DFT results

Calculations on the reaction I* + H* → HI(g) (recombinative desorption) at the two atoms of one dimer (Ge-I and Ge-H) on Si(001) 2×1 surface without co-adsorbates (slab model with a 2.36 nm² lateral cell) with transition-state theory on rev-vdW-DF2//r²SCAN+rVV10 (remark: r2SCAN+rVV10 missed its lab check on barriers; the products lie above the transition state) yield a log10[k(400 °C)/s⁻¹] of 2.7, a log10[k(600 °C)/s⁻¹] of 5.2, a log10[k(800 °C)/s⁻¹] of 6.7 and a log10[k(1000 °C)/s⁻¹] of 7.8.
With transition-state theory on r²SCAN+rVV10, we obtain for the reaction O-SiCl3* + H2O → O-SiCl2(OH)* + HCl (co-reactant's ligand exchange; following O-H* + SiCl4 → O-SiCl3* + HCl; the grafted Si is bonded to one O of the surface) on amorphous SiO2 with 4.1 OH per nm² (1.45 nm² cell) (remark: this method missed its lab check on barriers; a higher saddle may lie on the way; one patch of a glass that a learned potential made) a log₁₀ of the first-order rate constant for reaction from the adsorbed state, in s⁻¹, at 300 °C of 5.0 and a log₁₀ of the first-order rate constant for reaction from the adsorbed state, in s⁻¹, at 400 °C of 5.7.
With transition-state theory on HSE06-D3(BJ)//r²SCAN+rVV10, we obtain for the reaction SiH3* → SiH2* + H* (decomposition of an adsorbed fragment; the group's H moves to a surface C atom that is two bonds from its site) at two neighbouring top atoms (C-SiH3 and bare C) on otherwise H-terminated 4H-SiC(000-1) (slab model with a 0.98 nm² lateral cell) (remark: r2SCAN+rVV10 missed its lab check on barriers) a log10[k(1100 °C)/s⁻¹] of 10.5, a log10[k(1350 °C)/s⁻¹] of 10.8 and a log10[k(1600 °C)/s⁻¹] of 11.1.
Calculations on the reaction O-H* + GaMe3 → O-GaMe2* + CH4 (first ligand exchange) on silicon (100)-(2×1) surface passivated with one OH and one H per dimer, OH groups in a line on one side of the dimer row (slab model with a 1.18 nm² lateral cell) with transition-state theory on ωB97M-V//r²SCAN+rVV10 (remark: r2SCAN+rVV10 missed its lab check on barriers) yield a log₁₀ of the first-order rate constant for reaction from the adsorbed state, in s⁻¹, at 300 °C of 4.4 and a log₁₀ of the first-order rate constant for reaction from the adsorbed state, in s⁻¹, at 400 °C of 5.7.